At the DFT-HSE06 level, ordered SrRu2SiAs0.5P0.5 [Amm2, no. 38] (-3% uniaxial strain along [010]) shows a calculated band gap of 0.00 eV. According to mBEEF, ordered Ge0.5Si2.5C [Amm2, no. 38] (on the lattice of SnSi5C2) has a calculated band gap of 0.00 eV. According to DD-r2SCANH, ordered Mg0.5Zn0.25Cd0.25S [I-4, no. 82] has a calculated band gap of 4.35 eV. According to DFT-HSE06, ordered Hf0.75Zr0.25C [P4/mmm, no. 123] has a calculated band gap of 0.00 eV.